Calculated properties

Formula & Symmetry & Theory & Remark & Result \\
\hline
lanthanum zirconate (La2Zr2O7) & C2/m & HSE06+BSE & - & real part of the complex refractive index at 589 nm with excitonic effects 1.988 \\
ordered Cs0.5Rb0.5Te0.5Se0.5 & P3m1 & vdW-DF-cx & doubtful & direction-averaged hole mass mh (harmonic mean) 1.491 m₀ \\